formula & case & theory & remark & result \\
\hline
amorphous multicomponent oxide with In, Ga and Zn cations in a mole ratio of 5:1:6 & O atom (bonded to 2 In and 2 Zn at 1.94 to 2.25 Å), quenched structure 7, no defects & r2SCAN with semicore states & such values missed their lab check; a learned potential made the glass & ¹⁷O quadrupole coupling constant (C_Q) -3.29 MHz \\
amorphous In-Zn oxide (In:Zn = 5:1) & O atom (bonded to 3 In at 2.07 to 2.22 Å), defect-free, quenched sample 4 & LAK on r2SCAN geometries & such values missed their lab check; a learned potential made the glass & ¹⁷O quadrupole coupling constant (C_Q) 5.17 MHz \\
amorphous Ga$_{2}$O$_{3}$ (a-Ga$_{2}$O$_{3}$) & O atom (bonded to 3 Ga; 3.44 Å from the defect) at an O vacancy holding two H (charge 0; as two H on metals; the missing O was bonded to 3 Ga; nearest metals Ga at 1.7 Å, Ga at 2.1 Å, Ga at 2.9 Å, Ga at 3.2 Å and Ga at 3.5 Å) & HSE06 on r2SCAN geometries & such values missed their lab check; a learned potential made the glass & ¹⁷O quadrupole coupling constant (C_Q) 6.09 MHz \\
amorphous In-Ga oxide (In:Ga = 3:1) & O atom (bonded to 3 In and 1 Ga; 2.79 Å from the defect) at an O vacancy holding one H (charge +1; as H on metal; the missing O was bonded to 3 In and 1 Ga; nearest metals In at 2.0 Å, In at 2.4 Å, Ga at 2.5 Å, In at 2.6 Å and In at 2.8 Å) & DFT (r2SCAN) & such values missed their lab check; a learned potential made the glass; includes a lasting rearrangement of the glass; the sign means little, as η is near 1 & ¹⁷O quadrupole coupling constant (C_Q) 2.96 MHz; quadrupole asymmetry parameter η 0.96 \\
In-Ga-O in the amorphous phase (In:Ga at. ratio 2:1) & O atom (bonded to 2 In and 1 Ga; 2.65 Å from the defect) at an O vacancy (charge +2; the missing O was bonded to 1 In and 2 Ga; nearest metals Ga at 2.1 Å, In at 2.2 Å, Ga at 2.6 Å, Ga at 2.8 Å and In at 3.6 Å) & HSE06 on r2SCAN geometries & such values missed their lab check; a learned potential made the glass; includes a lasting rearrangement of the glass; the sign means little, as η is near 1 & ¹⁷O quadrupole coupling constant (C_Q) 5.01 MHz \\
In-Zn-O in the amorphous phase (In:Zn at. ratio 1:2) & O atom (bonded to 2 In and 2 Zn; 3.48 Å from the defect) at an O vacancy (charge +2; the missing O was bonded to 2 In and 2 Zn; nearest metals In at 2.2 Å, Zn at 2.2 Å, In at 2.3 Å, Zn at 2.8 Å and Zn at 3.4 Å) & DFT (r2SCAN) & such values missed their lab check; a learned potential made the glass & ¹⁷O quadrupole coupling constant (C_Q) 1.76 MHz; quadrupole asymmetry parameter η 0.68 \\
amorphous InGaZnO$_{4}$ (a-InGaZnO$_{4}$) & O atom (bonded to 3 In and 1 Zn; 3.20 Å from the defect) at an O vacancy with one H 4.2 Å away (charge -1; as H on metal; the missing O was bonded to 2 In, 1 Ga and 1 Zn; the metals nearest to the vacant site are In at 1.6 Å, In at 2.0 Å, Zn at 2.2 Å, Ga at 3.3 Å and Ga at 3.4 Å) & DFT (r2SCAN) & such values missed their lab check; a learned potential made the glass; metals trap two of the electrons, and in HSE06 such forms are almost never as stable as charge +1 & ¹⁷O quadrupole coupling constant (C_Q) 1.41 MHz; quadrupole asymmetry parameter η 0.42 \\
amorphous In-Ga-Zn oxide (In:Ga:Zn = 1:4:1) & O atom (bonded to 3 Ga at 1.90 to 1.94 Å), defect-free, quenched sample 7 & LAK on r2SCAN geometries & such values missed their lab check; a learned potential made the glass & ¹⁷O quadrupole coupling constant (C_Q) 5.33 MHz \\